First-principles data

compound  space group  system  functional  result
YCuSi  P6₃/mmc  -  r²SCAN  density 5.37 g/cm³; energy above competing phases -67 meV/atom; cohesive energy 4.97 eV/atom; states at Fermi level 0.41 per eV per atom
RbAu  Pm3̄m  carriers: holes  a model fitted to full electron-phonon transport (PBEsol, on bands fitted to HSE06's, with spin-orbit coupling)  best power factor with holes, as a mean over directions, by a model fitted to full matrix elements 4.6 μW/(cm K²)
K2In2BiAs  P4/nmm  -  r2SCAN+rVV10  bulk modulus 24 GPa
PbSe4  P1  -  HSE  rate at which polar phonons scatter whichever carriers they scatter less 109.0 per ps
Rb₂SnTe₄  Pnma  element: Rb  r2SCAN+rVV10, harmonic  lowest optical phonon at Γ (negative if imaginary) by r2SCAN 21 cm⁻¹; highest phonon at Γ without the LO shift by r2SCAN 196 cm⁻¹; lowest phonon among the waves that double the cell (negative if imaginary) by r2SCAN 16 cm⁻¹; most imaginary phonon (negative, or 0 if there is none) by r2SCAN 0 cm⁻¹; top of the phonon spectrum by r2SCAN 196 cm⁻¹; mean phonon frequency by r2SCAN 82 cm⁻¹
Al₂TeO₆  P3̄1m  -  r²SCAN  volume 9.3 Å³ per atom
BaPt₃Zn₂(101̄1) surface  P6/mmm  -  r²SCAN  work function 3.97 eV
MnAg₂  P4/nmm  -  r²SCAN  bulk modulus 96 GPa
Cu₂GeTe₃  Pnma  -  r²SCAN  volume 27.8 Å³ per atom
SmMg₃Bi  P4/nmm  -  r²SCAN  formation energy -0.38 eV per atom
PbBi₂Te₂Se₂(102) surface  Pnma  -  r2SCAN+rVV10  surface energy 0.37 J/m²
KGaS₂(110) surface  C2/c  -  r2SCAN+rVV10  surface energy 0.51 J/m²